(11-20) Th2MnAl3 surface (P6_3/mmc, #194)
functional: r2SCAN
work function φ: 3.81 eV

TaRhCu (Cmcm), (010) surface
functional: r2SCAN
work function φ: 4.59 eV

(102) PtAuZnGa3 surface (P4/nmm, #129)
functional: r2SCAN
work function φ: 4.28 eV

(102) Mn3IrAl surface (P2_12_12_1, #19)
functional: r2SCAN
work function φ: 3.94 eV

(102) NbV2Ga surface (P4_2/mmc, #131)
functional: r2SCAN
work function φ: 4.21 eV

(001) Mo3Mn surface (P4/nmm, #129)
functional: r2SCAN
work function φ: 3.80 eV

WCoB (Pnma), (101) surface, no spin
functional: r2SCAN
work function φ: 4.88 eV

(221) Mg2Pd2H surface (Cmce, #64)
functional: r2SCAN
work function φ: 4.06 eV

(10-13) CrRu3Si2 surface (P-3m1, #164)
functional: r2SCAN
work function φ: 4.59 eV

ThC (C2/m), (110) surface
functional: r2SCAN
work function φ: 2.28 eV

ScPt2Sn (Fm-3m), (110) surface
functional: r2SCAN
work function φ: 4.15 eV

(11-20) Mn3CoGe2 surface (P-6m2, #187)
functional: r2SCAN
work function φ: 4.34 eV

(112) Ti2P surface (Pnma, #62)
functional: r2SCAN
work function φ: 3.66 eV

(310) W4Tc surface (I4/m, #87)
functional: r2SCAN
work function φ: 4.86 eV

(10-11) Zr3O surface (R-3, #148)
functional: r2SCAN
work function φ: 3.06 eV

(01-15) Mn3Co2 surface (R-3m, #166)
functional: r2SCAN
work function φ: 4.38 eV

(110) FeRhAl2 surface (P4/nmm, #129)
functional: r2SCAN
work function φ: 4.79 eV

(210) MnGaSi surface (Pnma, #62), spin-unpolarized
functional: r2SCAN
work function φ: 4.33 eV

(130) YFe4Si2 surface (Pnnm, #58)
functional: r2SCAN
work function φ: 4.06 eV

LiTa3N4 (Pnnm), (010) surface
functional: r2SCAN
work function φ: 3.58 eV

(001) Ca3Ni4B4N3 surface (I4/mmm, #139), spin-unpolarized
functional: r2SCAN
work function φ: 1.75 eV

(211) G-phase MnAl12 surface
functional: r2SCAN
work function φ: 4.23 eV

(010) CoNi surface (Pnma, #62)
functional: PBEsol
work function φ: 5.18 eV

(0001) CrNb2Se4 surface (P-3m1, #164)
functional: r2SCAN+rVV10
work function φ: 5.50 eV